Formula & Space group & System & Method & Cutoff frequency for 50% of the phonon heat transport in 100 nm grains [cm-1] & Cutoff frequency for 90% of the phonon heat transport in 100 nm grains [cm-1] \\
\hline
Zn$_{2}$VO$_{4}$ & C2/m & at 300 K & r2SCAN+U & 105 & 345 \\
CrBON & Pmc2$_{1}$ & at 300 K & r2SCAN meta-GGA & 208 & 440 \\
BaSn$_{3}$O$_{4}$ & P$\bar{6}$2c & at 300 K & r2SCAN meta-GGA & 47 & 202 \\
Ca$_{4}$SiP$_{4}$ & P4$_{2}$/nmc & at 300 K & r2SCAN meta-GGA & 84 & 173 \\
SrMgGe$_{2}$O$_{6}$ & C2/c & at 600 K & r2SCAN meta-GGA & 72 & 299 \\
LuTiO$_{3}$ perovskite & - & at 600 K & r2SCAN+U & 73 & 381 \\
CoAl3O6 & R3 & at 600 K & r2SCAN+U & 182 & 407 \\
orthorhombic PrScO$_{3}$ & - & at 300 K & r2SCAN meta-GGA & 70 & 284 \\
Ba2CrTaO6 & P63/mmc & at 300 K & r2SCAN+U & 75 & 311 \\
YbClF & P4/nmm & at 300 K & r2SCAN meta-GGA & 65 & 276 \\
Cs$_{2}$UO$_{2}$Se$_{2}$ & C2/m & at 300 K & r2SCAN+rVV10 & 41 & 161 \\
Na$_{3}$Ca$_{3}$GaP$_{4}$ & P6$_{3}$mc & at 300 K & r2SCAN meta-GGA & 50 & 184 \\
CuGeAsS & R3m & at 600 K & r2SCAN meta-GGA & 61 & 113 \\
Cu$_{2}$InAlTe$_{4}$ & I$\bar{4}$2m & at 300 K & r2SCAN+rVV10 & 43 & 94 \\
BaB4S7 & Pmn21 & at 600 K & r2SCAN meta-GGA & 116 & 324 \\
RbEuSiS$_{4}$ & P2$_{1}$2$_{1}$2$_{1}$ & at 300 K & r2SCAN+rVV10 & 31 & 71 \\
hexagonal antiperovskite Ba$_{3}$SbN & - & at 300 K & r2SCAN+rVV10 & 51 & 262 \\
K$_{2}$Mo$_{2}$O$_{7}$ & P$\bar{1}$ & at 300 K & r2SCAN meta-GGA & 46 & 383 \\
SrCa$_{2}$Sb$_{2}$ & P$\bar{3}$m1 & at 600 K & r2SCAN+rVV10 & 53 & 87 \\
Bi$_{3}$Al$_{5}$O$_{12}$ & Ia$\bar{3}$d & at 300 K & r2SCAN meta-GGA & 79 & 397 \\
BaCa2Se3 & P-3m1 & at 600 K & r2SCAN+rVV10 & 70 & 124 \\
Sr$_{3}$In(BO$_{3}$)$_{3}$ & R$\bar{3}$ & at 600 K & r2SCAN meta-GGA & 54 & 200 \\
MnAlSi & Pnma & at 300 K & r2SCAN meta-GGA & 184 & 329 \\
YGaTeO$_{6}$ & P$\bar{3}$1c & at 300 K & r2SCAN meta-GGA & 92 & 227 \\
Al$_{4}$GeS$_{7}$ & Pmn2$_{1}$ & at 300 K & r2SCAN meta-GGA & 146 & 363 \\
AuAl$_{5}$S$_{8}$ & F$\bar{4}$3m & at 300 K & r2SCAN meta-GGA & 136 & 241 \\
CuAu-ordered CuAlSe2 & P-4m2 & at 300 K & r2SCAN+rVV10 & 46 & 124 \\
SnTeSe$_{4}$ & C2/m & at 600 K & r2SCAN+rVV10 & 41 & 115 \\
GdBi$_{2}$AuO$_{6}$ & P2/m & at 600 K & r2SCAN meta-GGA & 53 & 290 \\
CuCo$_{4}$InSe$_{8}$ & F$\bar{4}$3m & at 600 K & r2SCAN meta-GGA & 56 & 127 \\
SrGeOSe$_{2}$ & P2$_{1}$2$_{1}$2$_{1}$ & at 600 K & r2SCAN meta-GGA & 40 & 231 \\
cobaltite (CoAsS) & - & at 600 K & r2SCAN meta-GGA & 124 & 239 \\